DFT results

Q: What does DFT-r2SCAN give for the (101) surface of ZnAs2 (space group P21/c)?
A: The surface energy γ is 0.6 J/m2.

Q: What does DFT-r2SCAN give for a (312) slab of Li3 Ni7 O11 Ti1 (space group Cm, No. 8)?
A: The surface energy γ is 0.9 J/m2.

Q: What does DFT-r2SCAN give for a (010) slab of N4 Zr3 (space group Cmmm, No. 65)?
A: The surface energy γ is 0.8 J/m2.

Q: What does DFT-r2SCAN give for the (01-11) surface of CaPb5 (space group P-3m1)?
A: The surface energy γ is 0.4 J/m2.

Q: What does DFT-r2SCAN give for a (011) slab of Ca2 O4 Sn1 (space group Pmc2_1, No. 26) (remark: may be polar)?
A: The surface energy γ is 1.4 J/m2.

Q: What does DFT-r2SCAN give for the (11-20) surface of SrCo2Ga3Al6 (space group P6/mmm) (no spin)?
A: The surface energy γ is 1.4 J/m2.

Q: What does DFT-r2SCAN give for the (112) surface of Zr2Al5Si (space group P-4m2)?
A: The surface energy γ is 1.6 J/m2.

Task: estimate the r2SCAN+rVV10 result for a (112) slab of ordered BeGe0.5Si0.5N2 (space group I-4, No. 82) (remark: may be polar).
Answer: surface energy γ 3.4 J/m2

Q: What does DFT-r2SCAN give for a (001) slab of C1 V1 W1 (space group P2_12_12, No. 18)?
A: The surface energy γ is 3.4 J/m2.

Task: estimate the DFT-r2SCAN result for a (101) slab of Ag2 Au1 P1 Se4 (space group Pmn2_1, No. 31).
Answer: surface energy γ 0.2 J/m2

Task: estimate the DFT-r2SCAN result for a (111) slab of Ti2 V1 W1 (space group F-43m, No. 216).
Answer: surface energy γ 2.2 J/m2

Q: What does r2SCAN+rVV10 give for a (01-12) slab of Si2 Te1 Zn1 (space group R3m, No. 160) (remark: may be polar)?
A: The surface energy γ is 0.9 J/m2.

Task: estimate the DFT-r2SCAN result for a (100) slab of S3 Y4 Zn1 (space group Pm-3m, No. 221).
Answer: surface energy γ 0.8 J/m2

Q: What does DFT-r2SCAN give for the (011) surface of BaIn2Se4 (space group Fddd)?
A: The surface energy γ is 0.3 J/m2.

Q: What does DFT-r2SCAN give for a (104) slab of Cu2 Si2 Th1 (space group I4/mmm, No. 139)?
A: The surface energy γ is 1.4 J/m2.

Task: estimate the r2SCAN+rVV10 result for a (101) slab of Cd2 I1 Sb1 (space group I-42d, No. 122).
Answer: surface energy γ 0.3 J/m2

Task: estimate the DFT-r2SCAN result for a (0001) slab of Fe3 S2 Sn2 (space group R-3m, No. 166).
Answer: surface energy γ 0.5 J/m2

Q: What does DFT-r2SCAN give for the (511) surface of LiGa2 (space group Cmmm)?
A: The surface energy γ is 0.6 J/m2.

Task: estimate the DFT-r2SCAN result for a (101) slab of Ga2 O5 Si1 (space group P-1, No. 2).
Answer: surface energy γ 1.1 J/m2

Task: estimate the r2SCAN+rVV10 result for a (111) slab of Br5 Na2 Sb1 (space group C2, No. 5).
Answer: surface energy γ 0.2 J/m2

Task: estimate the r2SCAN+rVV10 result for a (0001) slab of Mo5 Ru1 (space group P-3m1, No. 164).
Answer: surface energy γ 3.2 J/m2

Task: estimate the DFT-r2SCAN result for a (101) slab of La1 Lu2 N11 Si6 (space group P4bm, No. 100) (remark: perhaps lowered by a distortion).
Answer: surface energy γ 2.1 J/m2

Task: estimate the DFT-r2SCAN result for a (201) slab of ordered CdGeAs0.5P1.5 (space group C2, No. 5).
Answer: surface energy γ 0.7 J/m2

Task: estimate the DFT-r2SCAN result for the (110) surface of MgIr2O4 (space group Fd-3m).
Answer: surface energy γ 1.5 J/m2

Q: What does DFT-r2SCAN give for a (01-18) slab of Ga2 Hf1 Mn1 Ni4 (space group R-3m, No. 166)?
A: The surface energy γ is 1.7 J/m2.

Task: estimate the DFT-r2SCAN result for a (001) slab of La1 O1 Se1 (space group P2_1/c, No. 14).
Answer: surface energy γ 0.5 J/m2

Task: estimate the DFT-r2SCAN result for a (02-21) slab of As3 Bi1 Cu3 La3 (space group R3c, No. 161) (remark: may be polar).
Answer: surface energy γ 0.9 J/m2

Q: What does DFT-r2SCAN give for a (102) slab of Ni3 Si2 (space group P2_1/m, No. 11) (no spin)?
A: The surface energy γ is 1.7 J/m2.

Task: estimate the DFT-r2SCAN result for the (110) surface of BeGaBO4 (space group I212121).
Answer: surface energy γ 0.7 J/m2

Q: What does DFT-r2SCAN give for a (31-1) slab of Mo1 Zr5 (space group C2/m, No. 12)?
A: The surface energy γ is 1.8 J/m2.

Q: What does DFT-r2SCAN give for a (01-12) slab of Ag1 Sc1 Se2 (space group P3m1, No. 156)?
A: The surface energy γ is 0.4 J/m2.

Q: What does DFT-r2SCAN give for a (110) slab of Cu1 Ta3 (space group Pm-3n, No. 223)?
A: The surface energy γ is 2.6 J/m2.